[r²SCAN+rVV10] Ta7Co (Im-3m, #229): theoretical electronic band gap = 0.00 eV
[DFT (r2SCAN)] TaV3Cu2 (C2/m, #12): volumetric mass density = 9.407 g/cm³, ⟨dNN⟩ = 2.543 Å, cell length a = 7.989 Å, b-axis length = 6.496 Å, c-axis length = 6.578 Å, ∠(a, c) of the conventional cell = 107.6 deg